Computed values

amorphous multicomponent oxide with In, Ga and Zn cations in a mole ratio of 3:1:2, O atom (bonded to 1 In and 3 Zn; 3.68 Å from the defect) at interstitial H (charge -1; as H on metal; nearest metals Zn at 1.7 Å, In at 1.9 Å, In at 2.8 Å, Zn at 3.0 Å and Zn at 3.2 Å) by r²SCAN (remark: such values missed their lab check; a learned potential made the glass; usually not the lowest form at this charge; includes a lasting rearrangement of the glass; the sign means little, as η is near 1) → nuclear quadrupole coupling constant C_Q of ¹⁷O 3.26 MHz, electric-field-gradient (EFG) asymmetry η 0.91
melt-quenched amorphous InGaZnO4 (quench rate 270 K/ps), O atom (bonded to 2 In and 1 Zn; 3.05 Å from the defect) at an O vacancy holding two H (charge +2; as one H on metal and a hydroxyl; the missing O was bonded to 3 Zn; nearest metals Zn at 1.8 Å, Zn at 2.2 Å, Zn at 2.5 Å, Zn at 3.2 Å and In at 3.7 Å) by LAK on r2SCAN geometries (remark: such values missed their lab check; a learned potential made the glass) → nuclear quadrupole coupling constant C_Q of ¹⁷O 3.68 MHz
non-crystalline Ga2O3, O atom (neighbours Ga at 1.83 Å (which has 4 O), Ga at 1.90 Å (4 O), Ga at 2.06 Å (5 O); 2.39 Å from the defect) at an O vacancy holding one H (charge +1; as H on metal; the missing O was bonded to 4 Ga; nearest metals Ga at 1.8 Å, Ga at 2.1 Å, Ga at 2.2 Å, Ga at 2.3 Å and Ga at 3.4 Å) by HSE06 on r2SCAN geometries (remark: such values missed their lab check; a learned potential made the glass) → nuclear quadrupole coupling constant C_Q of ¹⁷O 6.69 MHz, electric-field-gradient (EFG) asymmetry η 0.26
amorphous In-Zn oxide (In:Zn = 1:2), O atom (bonded to 1 In and 3 Zn; 4.00 Å from the defect) at interstitial H (charge -1; as a hydroxyl; nearest metals Zn at 2.3 Å, Zn at 2.6 Å, Zn at 2.6 Å, Zn at 2.6 Å and Zn at 2.7 Å) by r²SCAN (remark: such values missed their lab check; a learned potential made the glass; it may ionize in a larger cell; metals trap two of the electrons, and in HSE06 such forms are almost never as stable as charge +1) → nuclear quadrupole coupling constant C_Q of ¹⁷O -1.51 MHz, electric-field-gradient (EFG) asymmetry η 0.70